Calculations on the neutral Va$_\text{Pt}$ defect (next to 4 Al and 8 Pt) in MgPt$_6$Al (#123) (32-atom cell, μ$_i$ = μ$_i$(pure element)) with rev-vdW-DF2 (remark: doubtful: it includes the strain energy of another functional's geometry) yield a formation energy of 1.45 eV.